formula  symmetry  case  method  remark  result
O7Si2SrV  P21/m  substitutional niobium impurity at the vanadium site (Nb_V), substitution level 1/4  r2SCAN  doubtful: the run may have ended in a false, metastable or unconverged electronic or spin state  net spin magnetization integrated over the cell 4 μ_B
CoNi2Pd(11-20) slab  P-6m2  film thickness 5.1 Å  HSE06  doubtful: it includes the strain energy of another functional's geometry  surface energy 1.18 J m-2
O6PtSr3Zn  R-3c  substitutional copper impurity at the zinc site (CuZn), substitution level 1/4  r2SCAN  -  net spin magnetization integrated over the cell 1 μ_B; highest spin magnetic moment among all atomic sites 0.630 μ_B
Ga2PSb(11-20) slab  P3m1  film thickness 8.1 Å  HSE12+SOC  -  E_vac − E_CBM 3.56 eV
Cr2NiO6Ti  R3  neutral titanium antisite on the chromium site (TiCr) (site 1 of 2), pure-element reservoirs, 40-atom supercell  PBEsol  -  defect formation energy -2.70 eV
As2GeHf6  P-62m  -  r2SCAN  -  formation energy from the elements -0.79 eV atom⁻¹
AlSc6Sn  P4/mmm  neutral tin vacancy (VSn), pure-element reservoirs, 32-atom supercell  PBEsol  -  defect formation energy 4.21 eV
Ir7Rh  Fm-3m  Au substituting for Ir (next to 10 Ir and 2 Rh), 1 in 28  HSE06  doubtful  substitution energy E_sub 1.07 eV